Calculations on NiTeSe (space group Pmn2_1) with SG4 yield a density of electronic states g(E) within roughly 0.2 eV on either side of the Fermi level of 0.540 states/eV per atom. Calculations on BGa2As2Sb (space group P3m1) with PET-OMat-S (machine-learned potential) yield an isotropic shear modulus μ (Hill approximation) of 45.36 GPa, a Young's modulus (Voigt–Reuss–Hill average) of 111.3 GPa, an elastic tensor component C11 of 134.1 GPa, an elastic tensor component C12 of 36.34 GPa, an elastic tensor component C13 of 30.06 GPa and an elastic tensor component C33 of 150.7 GPa. With HISS+SOC, we obtain for TaPd2Al (space group P4/mmm) (+2% biaxial strain in the (001) plane) a frequency of the lowest Γ-point optical mode (negative values denote imaginary frequencies) of 117.8 cm-1. With OFR2, we obtain for BaAgGa3 (space group I4mm) (+2.4% biaxial strain in the (001) plane, other dimensions held) a density of electronic states g(E) within roughly 0.2 eV on either side of the Fermi level of 0.433 states/eV per atom, a strain energy of 8.717 meV/atom and an average in-plane stress (tensile positive) of 2.662 GPa.